{"formula": "dissociative (e,2e) ionization of gas-phase Rh(OH) to Rh⁺ and neutral OH", "xc": "B2GP-PLYP-D3(BJ)//ωB97X-D3(BJ)", "remark": "not checked against measurements; an atom's spin-orbit lowering may be too small", "thermodynamic energy threshold E_thr at 0 K [eV]": 10.35}
{"formula": "gas-phase dissociative electron attachment e⁻ + SiH3(nPr) → SiH2(nPr)⁻ + H", "xc": "B2GP-PLYP-D3(BJ)//ωB97X-D3(BJ)", "remark": "not checked against measurements", "thermodynamic energy threshold E_thr at 0 K [eV]": 2.74}
{"formula": "gas-phase dissociative ionization e⁻ + GeCl3(NEt2) → GeCl2(NEt2) + Cl⁺ + 2 e⁻", "xc": "PBE0-D3(BJ)//ωB97X-D3(BJ)", "remark": "not checked against measurements", "thermodynamic energy threshold E_thr at 0 K [eV]": 16.66}
{"formula": "gas-phase dissociative electron capture by [TaF5(thf)] producing F⁻ and neutral [TaF4(thf)]", "case": "thf: tetrahydrofuran", "xc": "PBE0-D3(BJ)//ωB97X-D3(BJ)", "remark": "not checked against measurements", "thermodynamic energy threshold E_thr at 0 K [eV]": 2.98}